- PdRh₅Ti₃ (space group P6₃/mcm, No. 193): DFT-r2SCAN ΔHf -0.7 eV/atom
- BiSn₃Pt₁₂ (space group P4/mmm, No. 123): DFT-r2SCAN Pt 5d contribution to N(EF) in states per eV per Pt atom 0.26, Sn 5s contribution to N(EF) in states per eV per Sn atom 0.013, Sn 5p contribution to N(EF) in states per eV per Sn atom 0.14, Bi 6s contribution to N(EF) in states per eV per Bi atom 0.095, Bi 6p contribution to N(EF) in states per eV per Bi atom 0.40
- Ca2SiO4 (space group P21/m): DFT-HSE06 computed band gap Eg 6.0 eV
- Ga₂Pd₂LaBa (space group P3̄m1, No. 164): DFT-r2SCAN hyperbolic spectral bandwidth Δ(ħω) 0.00 eV, mean imaginary dielectric constant ε₂ due to interband transitions at wavelengths of 800 to 2500 nm 37
- Ti2Al (space group P63/mmc): DFT-r2SCAN Ti 3d orbital occupancy per atom 2.9, Ti 3d-band center vs. EF (occupied states) -1.20 eV, Al 3p orbital occupancy per atom 2.6, Al 3p-band center vs. EF (occupied states) -2.19 eV
- InRh₂Mg (space group Fm3̄m, No. 225): DFT-r2SCAN σ_abs/V for a small spherical nanoparticle in water at λ = 400–700 nm 20 μm²/μm³, σ_abs/V for a small spherical nanoparticle in water at λ = 700–1350 nm 7.0 μm²/μm³
- SnCuMg (space group P6₃mc, No. 186): DFT-r2SCAN unscreened Drude ħω_p 6.62 eV, smallest principal Drude plasma energy ħω_p 6.52 eV, lowest-energy plasmon 13.66 eV, solar absorptance of an opaque sample 36 %, daylight transmittance of a 10 nm film 25 %, hyperbolic spectral bandwidth Δ(ħω) 0.00 eV
- ZnCaGe₂O₆ (space group C2/c, No. 15): DFT-r2SCAN minimum Ge–O interatomic distance 1.73 Å, minimum Zn–O interatomic distance 1.90 Å, minimum Ca–O interatomic distance 2.31 Å